Formula	Symmetry	Case	Functional	Remark	Result
VMoAs$_2$	#164	fixed VMoP$_2$ cell	r²SCAN	-	near-Fermi-level density of states (DOS, window half-width ≈ 0.2 eV) 0.490 states/eV per atom; mean carrier speed at the Fermi energy 3.759 10⁵ m/s; orientationally averaged unscreened plasma frequency 3.995 eV; free-carrier plasma energy in the ab plane 3.835 eV; c-axis Drude plasma frequency 4.296 eV; ρ × λ (directional average) 13.41 10⁻¹⁶ Ω m²
NbCoNiAl	F-43m	-	PBEsol+SOC	-	calculated bandgap energy 0.00 eV
Ba$_2$CaTaS$_6$	#12	-	MACE-MPA-0 (machine-learned potential)	-	volume per atom 27.0 Å³ per atom
TiZnIn$_2$	#123	-	GGA-PBEsol	-	bulk modulus K 96 GPa
TiZrGe	#129	-	PET-OMat-S (machine-learned potential)	-	volume per atom 18.7 Å³ per atom
HgPb2I4	C2/m	-	LDA	-	calculated lowest direct bandgap 1.921 eV
HgGa$_4$Sb$_4$Te	#160	-2% strain applied along the [11$\bar{2}$0] axis	r²SCAN	doubtful: differences from other cells or methods may come from unequal k-meshes, smearings or other settings	lowest optical phonon frequency at Γ (imaginary shown as negative) 20.20 cm-1
InHBr$_2$	#194	-	HSE06+D3	-	calculated bandgap energy 1.36 eV
SrIr$_3$Ga$_2$	#191	-	AM05	-	volume per atom 17.4 Å³ per atom
V$_2$O	#164	fixed Ti$_2$O cell	LDA (VWN)	-	near-Fermi-level density of states (DOS, window half-width ≈ 0.2 eV) 1.402 states/eV per atom; mean carrier speed at the Fermi energy 2.680 10⁵ m/s
VNi	P2/m	on the lattice of VRh	LDA	-	near-Fermi-level density of states (DOS, window half-width ≈ 0.4 eV) 1.405 states/eV per atom
YZnAsS	#166	-	rVV10	-	volume per atom 22.7 Å³ per atom
Co2FeSn3	Cmmm	-	HSE12s	not the ground state	near-Fermi-level density of states (DOS, window half-width ≈ 0.2 eV) 0.338 states/eV per atom; spin polarization P close to the Fermi level 3.27 %; maximum local spin moment 3.463 Bohr magnetons
GaAlN2	R3m	+1% uniaxial strain along [11-20]	HSE06	-	calculated bandgap energy 3.95 eV
LiAuAs$_2$	#12	-	GGA-PBEsol	-	lowest optical phonon frequency at Γ (imaginary shown as negative) 61.83 cm-1
NaGaVO$_4$	#82	-	r²SCAN	-	mass density 3.288 g/cm3; average nearest-neighbour interatomic distance 1.879 angstrom; a 5.027 angstrom; c-axis length 8.300 angstrom; average Ga-site bond length (4 nearest neighbors) 1.836 angstrom